Calculated properties

Task: estimate the GGA-PBEsol result for NbRb₂F₄ (I4/mmm, tetragonal).
Answer: DOS near EF (about ±0.2 eV) 0.748 states/eV per atom

Task: estimate the r²SCAN result for Ge₂Pb₇C (R3m, rhombohedral).
Answer: DOS near EF (about ±0.2 eV) 0.244 states/eV per atom

Task: estimate the optB86b-vdW result for InScSb₂Te₆ (Imm2, orthorhombic) (remark: doubtful).
Answer: DOS near EF (about ±0.2 eV) 0.380 states/eV per atom

Task: estimate the WC result for MnP-type CoP.
Answer: DOS near EF (about ±0.2 eV) 0.539 states/eV per atom

Task: estimate the OFR2 result for ZnCuTiMg (F4̄3m, cubic) ((110) in-plane biaxial strain of +3%).
Answer: DOS near EF (about ±0.2 eV) 0.534 states/eV per atom and Fermi-surface average of vF 4.125 10⁵ m/s

Task: estimate the r2SCAN-L result for AgSi (P2₁/m, monoclinic).
Answer: DOS near EF (about ±0.2 eV) 0.244 states/eV per atom and Fermi-surface average of vF 8.857 10⁵ m/s

Task: estimate the HSEsol+SOC result for rutile IrO₂ (uniaxial ε_[001] = +3%, ε⊥ = 0).
Answer: DOS near EF (about ±0.2 eV) 0.261 states/eV per atom

Q: What does r2SCAN+rVV10 give for Ga₄HgP₄Te (R3m, rhombohedral) ((0001) in-plane biaxial strain of -1.2%)?
A: The DOS near EF (about ±0.2 eV) is 0.071 states/eV per atom, the strain energy Es is 3.312 meV atom⁻¹ and the mean biaxial stress (tension positive) is -1.944 GPa.

Task: estimate the GGA-PBEsol result for NiCuW₂ (P4/mmm, tetragonal).
Answer: DOS near EF (about ±0.2 eV) 0.992 states/eV per atom, Fermi-surface average of vF 3.383 10⁵ m/s, isotropic shear modulus μ (Hill approximation) 80.00 GPa, E_VRH 218.0 GPa, elastic stiffness constant C11 312.8 GPa and elastic stiffness constant C12 263.8 GPa

Task: estimate the SCAN result for SnInAg₂Sb₂ (R3m, rhombohedral) (uniaxial [0001] strain of -0.75%).
Answer: DOS near EF (about ±0.2 eV) 0.377 states/eV per atom

Task: estimate the r2SCAN+SOC result for RhSrSi₃ (I4mm, tetragonal).
Answer: DOS near EF (about ±0.2 eV) 0.356 states/eV per atom

Task: estimate the LDA result for Zn₂Ni₃Mo (P4/mmm, tetragonal).
Answer: DOS near EF (about ±0.2 eV) 0.603 states/eV per atom